Calculated properties

DFT-r2SCAN run on Co2Si3, (0001) film, about 9 Å thick, with Ge for the outermost Si finished: electronic DOS in a window of about ±0.2 eV centered on the Fermi energy = 0.680 states/eV per atom
DFT-r2SCAN run on Sc6IrCo5 intermetallic [Cmmm], (010) slab, 6.6-Å-thick slab finished: E_vac − E_F = 4.08 eV
r2SCAN+D4 run on copper bismuth sulfide (CuBiS2) [Fdd2], (100) slab, 7.6-Å-thick slab finished: ionization potential = 4.30 eV
BEEF-vdW run on Hf4Zr4CN [C2/m] finished: average volume per atom = 18.9 Å3/atom
DFT-PBEsol run on vanadium iron sulfide (V2FeS4) [Pm] finished: average volume per atom = 15.4 Å3/atom
rev-vdW-DF2 run on CdSnSeTe [R3m] finished: unit cell dimension a = 4.377 angstrom, c-axis lattice parameter = 24.28 angstrom
DFT-PBEsol run on PrCu9Cd2 intermetallic [P4/mbm], (100) slab, 8.3-Å-thick slab finished: magnetic moment per atom = 0.19 μ_B/atom
DFT-r2SCAN run on Sc6P2As3Sb [C2/m] finished: electronic DOS in a window of about ±0.4 eV centered on the Fermi energy = 0.133 states/eV per atom
WC run on TiTa2Ru4Al intermetallic [R-3m] finished: electronic DOS in a window of about ±0.2 eV centered on the Fermi energy = 0.465 states/eV per atom
PBEsol+D3(BJ) run on Ga3Bi intermetallic [P6_3/mmc], (10-10) slab, 17.1-Å-thick slab finished: E_vac − E_F = 4.04 eV
rev-vdW-DF2 run on CaCuBi intermetallic [P31m], neutral calcium vacancy (V_Ca), supercell of 27 atoms finished: computed HOMO-LUMO gap = 0.000 eV
DFT (LDA) run on NbMo3Se4Te4 [P3m1], indium atom occupying a molybdenum lattice site (In_Mo) (next to 6 Se), substitution level 1/9 finished: electronic DOS in a window of about ±0.4 eV centered on the Fermi energy = 0.550 states/eV per atom